Relaxed structures from a DFT study of these cases:
- an N vacancy with added F near the interface of pseudomorphic Al0.25Ga0.75N on GaN(0001)
- an N vacancy near the interface of pseudomorphic Al0.25Ga0.75N on GaN(0001)

They can include metastable forms and reference structures, such as a clean host or a free molecule. Learned potentials proposed many of the starting structures, and made any amorphous part.

A periodic cell (Al20FGa140N159), relaxed in HSE06:
320
Lattice="12.7344 0 0 0 11.0283 0 0 0 25.7721" pbc="T T T"
N 0 1.841 0.713
N 3.184 1.838 0.669
N 6.368 1.84 0.712
N 9.551 1.838 0.669
N 1.591 4.594 0.713
N 4.778 4.595 0.713
N 7.958 4.595 0.712
N 11.145 4.594 0.713
N 0.001 7.352 0.669
N 3.185 7.355 0.713
N 6.368 7.354 0.668
N 9.552 7.355 0.713
N 1.595 10.109 0.712
N 4.775 10.108 0.712
N 7.961 10.108 0.713
N 11.141 10.109 0.712
Ga 1.597 0.922 1.333
Ga 4.772 0.922 1.333
Ga 7.964 0.922 1.334
Ga 11.138 0.922 1.334
Ga 0.001 3.676 1.347
Ga 3.185 3.671 1.333
Ga 6.369 3.676 1.345
Ga 9.552 3.671 1.333
Ga 1.588 6.437 1.333
Ga 4.782 6.437 1.332
Ga 7.955 6.437 1.333
Ga 11.148 6.436 1.333
Ga 0.001 9.186 1.331
Ga 3.185 9.192 1.346
Ga 6.368 9.185 1.335
Ga 9.551 9.191 1.347
N 1.595 0.921 3.29
N 4.778 0.92 3.289
N 7.962 0.92 3.291
N 11.143 0.921 3.292
N 0.003 3.678 3.3
N 3.187 3.676 3.291
N 6.371 3.676 3.297
N 9.553 3.675 3.291
N 1.594 6.437 3.291
N 4.782 6.438 3.288
N 7.959 6.436 3.29
N 11.146 6.436 3.29
N 0.002 9.191 3.288
N 3.187 9.194 3.297
N 6.37 9.19 3.292
N 9.553 9.192 3.299
Ga 0.002 1.838 3.925
Ga 3.188 1.837 3.923
Ga 6.37 1.838 3.926
Ga 9.552 1.838 3.927
Ga 1.596 4.598 3.924
Ga 4.781 4.599 3.92
Ga 7.962 4.598 3.924
Ga 11.144 4.598 3.925
Ga 0.002 7.356 3.923
Ga 3.19 7.356 3.922
Ga 6.371 7.355 3.931
Ga 9.552 7.354 3.925
Ga 1.593 10.11 3.925
Ga 4.78 10.112 3.928
Ga 7.961 10.111 3.929
Ga 11.146 10.11 3.926
N 0.004 1.839 5.884
N 3.19 1.835 5.876
N 6.372 1.84 5.883
N 9.552 1.837 5.881
N 1.6 4.6 5.884
N 4.787 4.602 5.874
N 7.963 4.6 5.88
N 11.146 4.599 5.884
N 0.003 7.36 5.876
N 3.195 7.361 5.877
N 6.374 7.356 5.886
N 9.553 7.356 5.881
N 1.595 10.11 5.882
N 4.782 10.113 5.885
N 7.963 10.111 5.886
N 11.146 10.108 5.884
Ga 1.6 0.918 6.511
Ga 4.782 0.921 6.52
Ga 7.961 0.919 6.521
Ga 11.142 0.917 6.512
Ga 0.005 3.678 6.51
Ga 3.202 3.674 6.495
Ga 6.374 3.679 6.517
Ga 9.55 3.675 6.507
Ga 4.782 6.438 6.516
Ga 7.965 6.436 6.521
Ga 11.147 6.443 6.508
Ga 1.599 6.45 6.498
Ga 0.004 9.194 6.523
Ga 3.189 9.197 6.521
Ga 6.372 9.193 6.523
Ga 9.554 9.191 6.523
N 3.216 3.67 8.442
N 1.604 6.464 8.447
N 1.601 0.918 8.467
N 4.78 0.923 8.476
N 7.961 0.918 8.477
N 11.14 0.914 8.467
N 0.01 3.682 8.481
N 6.378 3.678 8.475
N 9.546 3.671 8.46
N 4.783 6.439 8.473
N 7.969 6.436 8.478
N 11.149 6.447 8.462
N 0.005 9.194 8.481
N 3.189 9.203 8.48
N 6.372 9.194 8.479
N 9.555 9.189 8.482
Ga 1.646 4.625 9.021
Ga 0.002 1.816 9.075
Ga 3.188 1.841 9.108
Ga 6.372 1.839 9.115
Ga 9.552 1.836 9.111
Ga 4.79 4.602 9.106
Ga 7.965 4.598 9.113
Ga 11.12 4.612 9.063
Ga 0.007 7.354 9.116
Ga 3.197 7.366 9.11
Ga 6.377 7.356 9.113
Ga 9.559 7.352 9.124
Ga 1.595 10.115 9.123
Ga 4.784 10.117 9.117
Ga 7.963 10.11 9.12
Ga 11.146 10.107 9.12
N 1.669 4.634 10.951
N 11.126 4.596 11.024
N 3.175 1.846 11.066
N 6.368 1.838 11.072
N 9.55 1.832 11.061
N 12.728 1.837 11.052
N 4.792 4.608 11.065
N 7.972 4.597 11.067
N 0.008 7.341 11.076
N 9.571 7.337 11.082
N 3.2 7.373 11.067
N 6.381 7.357 11.067
N 1.584 10.129 11.083
N 4.784 10.123 11.073
N 7.965 10.106 11.076
N 11.149 10.11 11.074
Ga 0.041 3.71 11.346
Ga 1.58 0.94 11.744
Ga 4.769 0.932 11.714
Ga 7.959 0.915 11.715
Ga 11.131 0.916 11.733
Ga 3.2 3.687 11.68
Ga 6.379 3.679 11.697
Ga 9.552 3.662 11.712
Ga 1.615 6.447 11.702
Ga 4.788 6.448 11.709
Ga 7.968 6.432 11.716
Ga 11.159 6.409 11.747
Ga 0 9.184 11.721
Ga 3.185 9.214 11.704
Ga 6.37 9.193 11.715
Ga 9.558 9.179 11.711
F 0.353 4.399 13.105
N 6.364 3.675 13.645
N 7.959 0.916 13.675
N 11.053 0.875 13.675
N 1.538 1.01 13.697
N 4.716 0.962 13.674
N 9.502 3.609 13.662
N 3.197 3.663 13.654
N 11.196 6.346 13.708
N 7.93 6.441 13.675
N 1.632 6.538 13.678
N 4.813 6.469 13.673
N 9.545 9.142 13.657
N 12.725 9.141 13.68
N 6.356 9.159 13.675
N 3.176 9.255 13.65
Ga 6.351 1.84 14.291
Al 9.523 1.81 14.278
Al 3.138 1.854 14.281
Ga 4.806 4.609 14.287
Ga 7.954 4.589 14.294
Ga 1.794 4.749 14.348
Al 0.002 7.332 14.283
Ga 9.577 7.298 14.297
Ga 3.223 7.435 14.299
Al 6.379 7.358 14.279
Ga 4.773 10.139 14.293
Ga 7.963 10.087 14.292
Ga 11.126 10.081 14.299
Ga 1.556 10.157 14.294
Ga 12.562 1.992 14.355
Ga 11.176 4.38 14.357
N 3.168 1.841 16.177
N 9.537 1.828 16.179
N 6.356 1.872 16.249
N 1.553 4.583 16.24
N 4.796 4.579 16.245
N 12.73 7.346 16.18
N 6.366 7.35 16.174
N 4.742 10.097 16.25
N 12.717 1.832 16.332
N 7.917 4.571 16.252
N 11.147 4.574 16.314
N 3.188 7.395 16.256
N 9.546 7.375 16.254
N 1.616 10.088 16.25
N 7.984 10.084 16.25
N 11.1 10.074 16.258
Al 12.714 3.653 16.847
Ga 1.585 0.912 16.866
Ga 4.757 0.927 16.853
Ga 7.954 0.916 16.854
Ga 11.115 0.9 16.877
Ga 3.184 3.658 16.866
Al 6.359 3.673 16.851
Ga 9.53 3.654 16.875
Ga 4.783 6.44 16.856
Ga 7.949 6.43 16.856
Ga 11.142 6.431 16.862
Ga 1.58 6.457 16.869
Al 3.179 9.199 16.853
Ga 6.361 9.181 16.853
Al 9.542 9.176 16.851
Ga 12.727 9.18 16.855
N 0.003 3.677 18.747
N 6.359 3.674 18.743
N 3.179 9.19 18.745
N 9.542 9.184 18.745
N 1.626 0.931 18.827
N 4.737 0.938 18.811
N 7.981 0.933 18.812
N 11.094 0.927 18.833
N 3.178 3.638 18.814
N 9.538 3.63 18.828
N 4.804 6.449 18.812
N 7.921 6.447 18.814
N 1.558 6.451 18.816
N 11.171 6.453 18.823
N 12.731 9.15 18.815
N 6.36 9.15 18.811
Al 3.179 1.834 19.42
Ga 6.361 1.843 19.416
Al 9.539 1.83 19.425
Ga 12.728 1.841 19.408
Ga 1.579 4.59 19.421
Ga 4.778 4.591 19.418
Ga 7.944 4.588 19.421
Ga 11.145 4.588 19.411
Ga 3.183 7.361 19.417
Al 6.364 7.35 19.414
Ga 9.546 7.355 19.419
Al 12.729 7.352 19.419
Ga 1.594 10.102 19.421
Ga 4.764 10.105 19.415
Ga 7.96 10.101 19.415
Ga 11.128 10.096 19.421
N 3.182 1.839 21.308
N 9.544 1.835 21.313
N -0.001 7.35 21.308
N 6.364 7.351 21.304
N 6.363 1.874 21.374
N 12.73 1.873 21.372
N 1.558 4.576 21.377
N 4.804 4.576 21.374
N 7.921 4.575 21.377
N 11.171 4.574 21.373
N 3.182 7.389 21.374
N 9.546 7.387 21.377
N 1.621 10.088 21.378
N 4.74 10.09 21.373
N 7.987 10.088 21.374
N 11.107 10.085 21.379
Ga 1.595 0.923 21.974
Ga 4.765 0.922 21.977
Ga 7.961 0.92 21.978
Ga 11.132 0.92 21.974
Ga 3.181 3.667 21.978
Al 6.363 3.674 21.978
Ga 9.547 3.666 21.975
Al 12.73 3.673 21.975
Ga 1.583 6.437 21.977
Ga 4.781 6.437 21.976
Ga 7.948 6.436 21.977
Ga 11.147 6.434 21.974
Al 3.181 9.189 21.978
Ga 6.364 9.18 21.975
Al 9.546 9.187 21.978
Ga 12.731 9.179 21.979
N 1.625 0.939 23.931
N 4.74 0.938 23.933
N 7.991 0.937 23.934
N 11.107 0.938 23.932
N 3.182 3.636 23.934
N 9.549 3.636 23.933
N 6.365 3.675 23.871
N 12.733 3.675 23.869
N 1.557 6.452 23.933
N 4.809 6.452 23.932
N 7.923 6.452 23.933
N 11.176 6.452 23.932
N 6.365 9.15 23.931
N 12.733 9.15 23.935
N 3.183 9.19 23.87
N 9.548 9.189 23.871
Al 3.182 1.837 24.541
Ga 6.366 1.842 24.532
Al 9.55 1.837 24.541
Ga 12.733 1.842 24.531
Ga 1.586 4.592 24.532
Ga 4.779 4.592 24.532
Ga 7.954 4.592 24.532
Ga 11.146 4.592 24.531
Al -0.001 7.351 24.542
Ga 3.183 7.357 24.532
Al 6.366 7.352 24.541
Ga 9.55 7.356 24.532
Ga 1.595 10.107 24.531
Ga 4.77 10.106 24.532
Ga 7.961 10.105 24.533
Ga 11.136 10.106 24.531

A periodic cell (Al20FGa140N160, charge +1), relaxed in r2SCAN:
321
Lattice="12.7344 0 0 0 11.0283 0 0 0 25.7721" pbc="T T T"
N 0 1.831 0.723
N 3.182 1.83 0.671
N 6.365 1.833 0.719
N 9.549 1.83 0.669
N 1.589 4.586 0.716
N 4.776 4.585 0.714
N 7.958 4.584 0.71
N 11.141 4.583 0.711
N 3.182 7.346 0.715
N 6.365 7.342 0.672
N 9.549 7.344 0.719
N 12.732 7.342 0.672
N 1.591 10.1 0.717
N 4.771 10.101 0.718
N 7.959 10.097 0.723
N 11.139 10.097 0.724
Ga 1.597 0.913 1.349
Ga 4.767 0.914 1.347
Ga 7.962 0.914 1.346
Ga 11.135 0.914 1.347
Ga 3.183 3.662 1.345
Ga 9.549 3.661 1.346
Ga 1.585 6.428 1.346
Ga 4.777 6.427 1.345
Ga 7.951 6.426 1.345
Ga 11.146 6.426 1.345
Ga 0 9.174 1.349
Ga 6.363 9.175 1.348
Ga 6.366 3.669 1.357
Ga 12.733 3.669 1.358
Ga 3.182 9.182 1.357
Ga 9.549 9.179 1.363
N 1.592 0.916 3.299
N 4.772 0.916 3.298
N 7.959 0.916 3.297
N 11.139 0.916 3.298
N 3.182 3.67 3.296
N 6.366 3.673 3.303
N 9.549 3.67 3.297
N 12.732 3.673 3.304
N 1.588 6.43 3.297
N 4.775 6.43 3.296
N 7.955 6.429 3.296
N 11.143 6.429 3.296
N -0.001 9.184 3.299
N 3.182 9.186 3.304
N 6.365 9.184 3.298
N 9.549 9.185 3.308
Ga 3.182 1.835 3.94
Ga 6.366 1.834 3.936
Ga 9.549 1.834 3.94
Ga 12.733 1.834 3.936
Ga 1.591 4.592 3.935
Ga 4.773 4.592 3.935
Ga 7.958 4.591 3.937
Ga 11.14 4.591 3.937
Ga 3.182 7.348 3.935
Ga 6.365 7.348 3.939
Ga 9.549 7.346 3.937
Ga 12.733 7.348 3.939
Ga 1.59 10.106 3.937
Ga 4.774 10.106 3.936
Ga 7.956 10.106 3.936
Ga 11.142 10.106 3.937
N 3.182 1.839 5.89
N 6.366 1.839 5.888
N 9.549 1.839 5.891
N 12.733 1.838 5.889
N 1.591 4.596 5.888
N 4.774 4.596 5.888
N 7.958 4.596 5.889
N 11.141 4.596 5.889
N 3.182 7.353 5.887
N 6.366 7.353 5.89
N 9.549 7.352 5.889
N 12.733 7.353 5.89
N 1.59 10.11 5.889
N 4.774 10.11 5.889
N 7.957 10.111 5.889
N 11.142 10.111 5.889
Ga 1.59 0.92 6.524
Ga 4.774 0.92 6.524
Ga 7.957 0.92 6.525
Ga 11.141 0.92 6.525
Ga 3.182 3.677 6.523
Ga 6.366 3.677 6.524
Ga 9.549 3.677 6.525
Ga 12.733 3.677 6.524
Ga 1.591 6.434 6.522
Ga 4.773 6.434 6.522
Ga 7.957 6.434 6.524
Ga 11.141 6.434 6.524
Ga 3.182 9.191 6.524
Ga 6.365 9.192 6.524
Ga 9.549 9.192 6.523
Ga 12.733 9.192 6.524
N 1.591 0.924 8.478
N 4.774 0.925 8.478
N 7.958 0.925 8.479
N 11.14 0.925 8.479
N 3.183 3.681 8.476
N 6.366 3.681 8.481
N 9.549 3.682 8.48
N 12.733 3.681 8.481
N 1.591 6.439 8.476
N 4.773 6.438 8.476
N 7.957 6.438 8.478
N 11.142 6.439 8.478
N 3.182 9.196 8.48
N 6.366 9.198 8.478
N 9.549 9.198 8.479
N 12.732 9.198 8.478
Ga 3.183 1.844 9.11
Ga 6.366 1.841 9.112
Ga 9.549 1.844 9.112
Ga 12.733 1.841 9.111
Ga 1.593 4.602 9.108
Ga 4.772 4.602 9.109
Ga 7.958 4.601 9.112
Ga 11.14 4.601 9.111
Ga 0.001 7.36 9.106
Ga 3.182 7.357 9.11
Ga 6.364 7.359 9.106
Ga 9.549 7.359 9.106
Ga 1.59 10.116 9.112
Ga 4.774 10.117 9.112
Ga 7.956 10.117 9.113
Ga 11.142 10.117 9.112
N 3.183 1.847 11.065
N 6.367 1.842 11.07
N 9.549 1.849 11.07
N 12.733 1.841 11.068
N 1.596 4.607 11.064
N 4.771 4.606 11.065
N 7.959 4.607 11.072
N 11.14 4.607 11.072
N 0.003 7.366 11.059
N 3.182 7.36 11.067
N 6.362 7.365 11.06
N 9.549 7.364 11.062
N 1.589 10.121 11.069
N 4.775 10.122 11.069
N 7.955 10.123 11.071
N 11.143 10.123 11.071
Ga 1.593 0.929 11.703
Ga 4.772 0.93 11.705
Ga 7.959 0.931 11.708
Ga 11.139 0.931 11.707
Ga 0.006 3.682 11.68
Ga 3.183 3.684 11.701
Ga 6.361 3.683 11.684
Ga 9.549 3.685 11.702
Ga 1.59 6.444 11.698
Ga 4.774 6.443 11.698
Ga 7.954 6.452 11.689
Ga 11.144 6.453 11.687
Ga 0 9.202 11.701
Ga 3.182 9.2 11.691
Ga 6.364 9.201 11.7
Ga 9.549 9.203 11.69
N 0.013 3.682 13.628
N 6.357 3.682 13.634
N 11.176 6.481 13.648
N 3.181 9.202 13.642
N 9.549 9.207 13.641
N 1.622 0.95 13.668
N 4.745 0.952 13.67
N 7.992 0.952 13.678
N 11.107 0.953 13.676
N 3.184 3.651 13.665
N 9.55 3.663 13.678
N 1.56 6.462 13.662
N 4.802 6.461 13.661
N 7.922 6.479 13.651
N -0.001 9.174 13.665
N 6.362 9.174 13.662
Ga 7.933 4.627 14.234
Ga 11.172 4.627 14.223
Ga 0.001 1.849 14.277
Ga 6.367 1.849 14.284
Al 3.183 1.85 14.266
Al 9.549 1.854 14.273
Ga 1.597 4.607 14.272
Ga 4.771 4.607 14.274
Al 0.005 7.372 14.254
Ga 3.182 7.365 14.274
Al 6.356 7.372 14.252
Ga 9.549 7.369 14.264
Ga 1.593 10.124 14.276
Ga 4.77 10.124 14.276
Ga 7.956 10.119 14.276
Ga 11.14 10.122 14.277
N 6.346 7.375 16.146
N 3.182 1.848 16.164
N 9.546 1.894 16.199
N 12.729 1.884 16.245
N 1.567 4.587 16.235
N 4.806 4.586 16.237
N 7.894 4.627 16.193
N 11.226 4.627 16.177
N 0.011 7.376 16.152
N 3.18 7.4 16.236
N 9.551 7.401 16.23
N 1.623 10.108 16.237
N 4.735 10.11 16.236
N 7.987 10.097 16.237
N 11.106 10.109 16.242
N 6.374 1.884 16.254
Ga 9.566 3.797 16.632
Ga 1.598 0.933 16.842
Ga 4.765 0.935 16.843
Ga 11.133 0.938 16.843
Al 0.009 3.687 16.821
Ga 3.185 3.676 16.834
Al 6.368 3.691 16.829
Ga 1.588 6.445 16.832
Ga 4.773 6.445 16.834
Ga 7.93 6.484 16.817
Ga 11.163 6.472 16.814
Ga 0.006 9.201 16.828
Al 3.179 9.201 16.835
Ga 6.348 9.198 16.829
Al 9.548 9.2 16.834
Ga 7.961 0.918 16.855
N 9.576 4.304 18.611
N 0.002 3.662 18.725
N 6.387 3.685 18.733
N 3.174 9.19 18.73
N 9.552 9.185 18.735
N 7.925 0.772 18.823
N 1.62 0.94 18.804
N 11.138 0.869 18.813
N 4.737 0.951 18.803
F 9.054 2.84 18.825
N 3.183 3.63 18.795
N 1.557 6.439 18.796
N 4.785 6.438 18.796
N 11.186 6.496 18.783
N 7.87 6.582 18.778
N 0.028 9.137 18.79
N 6.297 9.141 18.787
Ga 0.002 1.831 19.425
Al 3.179 1.837 19.409
Ga 6.371 1.829 19.418
Ga 1.606 4.584 19.407
Ga 4.765 4.582 19.404
Ga 7.814 4.792 19.433
Al 0.026 7.359 19.406
Ga 3.172 7.358 19.406
Al 6.298 7.381 19.411
Ga 9.545 7.37 19.41
Ga 7.899 9.978 19.424
Ga 11.179 10.025 19.414
Ga 1.604 10.11 19.411
Ga 4.743 10.123 19.412
Ga 11.289 4.684 19.457
Al 9.535 1.333 19.572
N 3.181 1.829 21.297
N 9.555 1.765 21.349
N 7.926 4.572 21.348
N 6.354 7.338 21.298
N 12.732 7.335 21.293
N 6.371 1.862 21.372
N 12.733 1.86 21.377
N 1.557 4.561 21.363
N 4.808 4.562 21.361
N 11.183 4.556 21.372
N 3.178 7.38 21.364
N 9.549 7.371 21.364
N 1.621 10.079 21.367
N 4.736 10.083 21.369
N 7.983 10.052 21.38
N 11.111 10.063 21.372
Ga 1.605 0.909 21.983
Ga 4.761 0.913 21.981
Ga 7.93 0.88 22.019
Ga 11.17 0.884 22.025
Ga 9.547 3.641 21.953
Al 0.011 3.655 21.992
Ga 3.184 3.656 21.979
Al 6.362 3.662 21.976
Ga 1.585 6.422 21.978
Ga 4.771 6.422 21.98
Ga 7.946 6.439 21.991
Ga 11.147 6.431 21.989
Ga 0.008 9.162 21.987
Al 3.179 9.179 21.979
Ga 6.346 9.163 21.994
Al 9.549 9.168 21.99
N 1.627 0.927 23.933
N 4.739 0.929 23.931
N 3.182 3.625 23.93
N 9.548 3.617 23.906
N 0 3.661 23.873
N 6.368 3.664 23.862
N 1.555 6.44 23.929
N 4.806 6.44 23.93
N 7.921 6.441 23.933
N 11.175 6.439 23.933
N -0.001 9.134 23.934
N 6.36 9.136 23.939
N 3.181 9.179 23.867
N 9.55 9.175 23.875
N 7.986 0.918 23.951
N 11.114 0.919 23.955
Al 3.183 1.828 24.55
Ga 6.36 1.833 24.548
Al 9.549 1.823 24.549
Ga 1.589 4.582 24.543
Ga 4.778 4.582 24.539
Ga 7.955 4.578 24.536
Ga 11.143 4.576 24.537
Ga 3.18 7.346 24.54
Ga 9.549 7.343 24.548
Ga 1.596 10.095 24.543
Ga 4.765 10.097 24.544
Ga 0.007 1.831 24.554
Al 0 7.337 24.552
Al 6.36 7.338 24.553
Ga 7.959 10.085 24.553
Ga 11.139 10.085 24.555

A periodic cell (Al20FGa140N160, net moment 1 μB), relaxed in r2SCAN:
321
Lattice="12.7344 0 0 0 11.0283 0 0 0 25.7721" pbc="T T T"
N 3.191 1.845 0.669
N 6.374 1.846 0.709
N 9.556 1.847 0.668
N 0.01 1.851 0.726
N 1.597 4.603 0.717
N 4.782 4.6 0.715
N 7.957 4.605 0.728
N 11.155 4.607 0.732
N 0.004 7.362 0.67
N 3.187 7.361 0.713
N 6.369 7.359 0.671
N 9.553 7.363 0.714
N 1.597 10.115 0.715
N 4.775 10.116 0.714
N 7.963 10.117 0.706
N 11.144 10.113 0.719
Ga 1.605 0.928 1.342
Ga 4.777 0.929 1.337
Ga 7.97 0.928 1.336
Ga 11.142 0.93 1.338
Ga 3.188 3.677 1.34
Ga 9.555 3.679 1.339
Ga 1.59 6.445 1.34
Ga 4.783 6.442 1.339
Ga 7.956 6.447 1.344
Ga 11.151 6.45 1.345
Ga 0.003 9.192 1.342
Ga 6.37 9.193 1.335
Ga 0.008 3.686 1.36
Ga 6.37 3.68 1.353
Ga 3.186 9.197 1.351
Ga 9.551 9.199 1.35
N 1.596 0.923 3.296
N 4.776 0.924 3.292
N 7.962 0.924 3.292
N 11.142 0.924 3.293
N 0.003 3.681 3.308
N 3.185 3.678 3.294
N 6.368 3.679 3.303
N 9.552 3.678 3.295
N 1.59 6.439 3.294
N 4.778 6.438 3.293
N 7.958 6.44 3.297
N 11.145 6.441 3.298
N 0.001 9.193 3.296
N 3.184 9.194 3.301
N 6.368 9.193 3.291
N 9.55 9.195 3.301
Ga 0.002 1.84 3.931
Ga 3.186 1.841 3.934
Ga 6.369 1.84 3.93
Ga 9.552 1.842 3.933
Ga 1.595 4.6 3.933
Ga 4.776 4.599 3.93
Ga 7.961 4.599 3.929
Ga 11.142 4.6 3.931
Ga 0.001 7.357 3.936
Ga 3.184 7.355 3.93
Ga 6.367 7.357 3.933
Ga 9.551 7.357 3.933
Ga 1.592 10.113 3.931
Ga 4.777 10.113 3.928
Ga 7.958 10.114 3.929
Ga 11.143 10.114 3.93
N 3.182 1.838 5.886
N 6.366 1.838 5.884
N 9.549 1.838 5.886
N 12.732 1.838 5.885
N 1.59 4.596 5.886
N 4.774 4.596 5.884
N 7.958 4.595 5.884
N 11.14 4.596 5.885
N 3.181 7.352 5.883
N 6.365 7.353 5.885
N 9.549 7.353 5.886
N 12.733 7.353 5.888
N 1.589 10.11 5.885
N 4.774 10.11 5.883
N 7.957 10.11 5.884
N 11.141 10.11 5.884
Ga 1.589 0.919 6.52
Ga 4.774 0.919 6.519
Ga 7.957 0.919 6.52
Ga 11.141 0.919 6.52
Ga 3.181 3.677 6.519
Ga 6.365 3.676 6.519
Ga 9.549 3.676 6.52
Ga 12.732 3.676 6.521
Ga 1.59 6.434 6.521
Ga 4.772 6.433 6.519
Ga 7.957 6.433 6.519
Ga 11.14 6.433 6.521
Ga 3.181 9.19 6.518
Ga 6.365 9.191 6.519
Ga 9.549 9.191 6.521
Ga 12.732 9.191 6.521
N 1.585 0.915 8.473
N 4.77 0.916 8.472
N 7.954 0.915 8.474
N 11.137 0.916 8.473
N 3.178 3.674 8.471
N 6.363 3.673 8.475
N 9.547 3.672 8.473
N 12.729 3.673 8.477
N 1.586 6.43 8.474
N 4.769 6.43 8.471
N 7.955 6.429 8.472
N 11.138 6.429 8.475
N 3.177 9.186 8.473
N 6.363 9.186 8.472
N 9.546 9.187 8.477
N 12.729 9.187 8.474
Ga 3.177 1.835 9.103
Ga 6.362 1.833 9.108
Ga 9.546 1.834 9.109
Ga 12.728 1.833 9.111
Ga 1.587 4.593 9.11
Ga 4.768 4.593 9.106
Ga 7.957 4.592 9.108
Ga 11.136 4.592 9.112
Ga 3.178 7.348 9.109
Ga 6.362 7.346 9.104
Ga 9.546 7.346 9.109
Ga 12.729 7.349 9.11
Ga 1.585 10.106 9.109
Ga 4.77 10.105 9.104
Ga 7.953 10.106 9.109
Ga 11.139 10.107 9.11
N 3.172 1.833 11.053
N 6.359 1.829 11.063
N 9.543 1.831 11.061
N 12.725 1.83 11.066
N 1.586 4.592 11.064
N 4.763 4.591 11.058
N 7.958 4.588 11.062
N 11.131 4.588 11.067
N 3.175 7.343 11.063
N 6.36 7.34 11.055
N 9.545 7.339 11.063
N 12.726 7.346 11.062
N 1.581 10.103 11.063
N 4.767 10.101 11.056
N 7.949 10.101 11.064
N 11.139 10.106 11.064
Ga 1.584 0.913 11.699
Ga 4.76 0.91 11.689
Ga 7.953 0.912 11.7
Ga 11.132 0.913 11.707
Ga 3.175 3.668 11.699
Ga 6.359 3.675 11.681
Ga 9.543 3.665 11.708
Ga 12.727 3.671 11.692
Ga 1.582 6.428 11.704
Ga 4.767 6.426 11.7
Ga 7.95 6.425 11.701
Ga 11.137 6.425 11.705
Ga 3.174 9.183 11.69
Ga 6.354 9.176 11.692
Ga 9.547 9.18 11.685
Ga 12.726 9.182 11.705
N 4.722 0.922 13.642
N 6.357 3.678 13.623
N 12.726 3.672 13.638
N 6.346 9.133 13.646
N 3.17 9.181 13.636
N 9.55 9.172 13.627
N 1.611 0.927 13.655
N 7.976 0.922 13.662
N 11.1 0.929 13.669
N 3.173 3.633 13.656
N 9.542 3.623 13.672
N 1.551 6.444 13.663
N 4.792 6.439 13.657
N 7.92 6.436 13.66
N 11.166 6.437 13.665
N 12.722 9.146 13.664
Ga 6.336 1.838 14.236
Ga 7.945 10.074 14.245
Al 3.17 1.83 14.256
Al 9.538 1.821 14.274
Ga 12.73 1.834 14.273
Ga 1.584 4.589 14.278
Ga 4.764 4.586 14.275
Ga 7.95 4.581 14.282
Ga 11.134 4.582 14.286
Ga 3.174 7.345 14.278
Al 6.355 7.333 14.26
Ga 9.542 7.337 14.276
Al 12.725 7.344 14.268
Ga 1.58 10.101 14.278
Ga 4.763 10.098 14.271
Ga 11.131 10.1 14.284
N 3.167 1.834 16.145
N 9.525 1.804 16.189
N 0.004 1.879 16.221
N 6.315 1.884 16.171
N 1.556 4.577 16.235
N 4.794 4.566 16.231
N 7.925 4.553 16.244
N 11.162 4.558 16.246
N 6.355 7.318 16.151
N 12.723 7.345 16.162
N 3.175 7.381 16.234
N 9.541 7.364 16.229
N 7.971 10.034 16.182
N 1.609 10.084 16.234
N 4.731 10.081 16.227
N 11.097 10.088 16.242
Ga 7.891 0.877 16.715
Ga 1.594 0.916 16.832
Ga 4.746 0.914 16.828
Ga 11.155 0.923 16.846
Al 0.001 3.674 16.839
Ga 3.173 3.659 16.837
Al 6.353 3.662 16.826
Ga 1.577 6.435 16.842
Ga 4.766 6.42 16.839
Ga 7.942 6.416 16.844
Ga 11.139 6.426 16.837
Ga 6.344 9.149 16.829
Al 3.169 9.182 16.835
Al 9.533 9.169 16.826
Ga 12.72 9.178 16.847
Ga 9.542 3.641 16.854
N 7.34 0.636 18.52
N 0.022 3.7 18.736
N 6.359 3.67 18.727
N 3.156 9.176 18.725
N 9.525 9.15 18.71
N 1.665 0.924 18.787
N 4.659 0.917 18.784
N 11.31 0.984 18.778
N 3.174 3.631 18.799
N 9.574 3.622 18.822
N 4.776 6.413 18.797
N 7.919 6.413 18.805
N 1.55 6.462 18.8
N 11.177 6.457 18.796
N 6.272 9.032 18.777
N 12.716 9.159 18.801
Al 3.169 1.838 19.411
Ga 0.126 1.873 19.416
Ga 6.236 1.867 19.42
Ga 1.599 4.615 19.412
Ga 4.766 4.579 19.409
Ga 7.955 4.562 19.427
Ga 11.184 4.631 19.419
Al 6.335 7.283 19.409
Ga 9.542 7.344 19.401
Ga 3.176 7.356 19.405
Al 12.73 7.368 19.404
Ga 7.857 9.97 19.391
Ga 1.584 10.102 19.404
Ga 4.743 10.084 19.393
Ga 11.109 10.137 19.396
F 9.133 0.48 19.623
Al 9.933 1.971 19.586
N 3.202 1.846 21.301
N 6.358 7.342 21.299
N 0.006 7.373 21.295
N 0.042 1.899 21.38
N 6.392 1.883 21.357
N 9.648 1.958 21.438
N 1.575 4.592 21.371
N 4.818 4.571 21.369
N 7.938 4.589 21.382
N 11.203 4.614 21.377
N 3.187 7.395 21.366
N 9.552 7.399 21.363
N 1.624 10.102 21.365
N 4.736 10.093 21.358
N 7.952 10.069 21.369
N 11.103 10.118 21.365
Ga 8.016 0.933 21.939
Ga 1.624 0.928 21.985
Ga 4.786 0.919 21.972
Ga 11.191 0.936 22.028
Al 0.019 3.697 21.987
Ga 3.193 3.674 21.978
Al 6.382 3.683 21.981
Ga 9.577 3.755 22.049
Ga 4.778 6.433 21.977
Ga 1.588 6.452 21.974
Ga 7.95 6.452 21.976
Ga 11.159 6.47 21.979
Al 3.181 9.196 21.97
Ga 6.348 9.175 21.982
Al 9.539 9.205 21.961
Ga 12.729 9.203 21.967
N 1.641 0.948 23.938
N 4.753 0.946 23.926
N 8.011 0.951 23.911
N 3.19 3.643 23.933
N 0.007 3.69 23.878
N 6.377 3.685 23.871
N 1.56 6.464 23.931
N 4.811 6.457 23.932
N 7.926 6.468 23.933
N 11.183 6.473 23.935
N 0.004 9.162 23.927
N 3.185 9.198 23.864
N 6.362 9.155 23.937
N 9.555 9.203 23.86
N 11.133 0.947 23.965
N 9.561 3.677 23.984
Al 3.197 1.846 24.545
Ga 6.384 1.847 24.527
Al 9.563 1.856 24.54
Ga 1.598 4.605 24.538
Ga 4.785 4.598 24.536
Al 0.006 7.367 24.544
Ga 3.187 7.365 24.533
Al 6.367 7.36 24.546
Ga 9.553 7.372 24.534
Ga 1.599 10.114 24.535
Ga 4.772 10.114 24.535
Ga 7.965 10.12 24.522
Ga 11.143 10.111 24.542
Ga 0.021 1.858 24.551
Ga 7.954 4.614 24.555
Ga 11.164 4.619 24.559
